Cs<sub>2</sub>VSe<sub>3</sub> [Cmcm] / r²SCAN+rVV10 / cesium 5p occupation number per atom: 6.0 / mean energy of the filled cesium 5p states measured from the valence band edge: -8.60 eV / vanadium 3d occupation number per atom: 3.7 / mean energy of the filled vanadium 3d states measured from the valence band edge: -1.78 eV / selenium 4p occupation number per atom: 4.8 / mean energy of the filled selenium 4p states measured from the valence band edge: -2.09 eV
La<sub>2</sub>RhGa<sub>2</sub> [C2/m] / r²SCAN / unscreened plasma energy of the conduction electrons: 2.38 eV / lowest bare plasma energy over all polarisations: 2.02 eV / energy of the lowest-lying plasmon: 12.51 eV / −ε′/ε″ (633 nm): 0.03 / solar absorptivity of the opaque material: 43 % / luminous transmittance of a 10 nm thick film: 23 %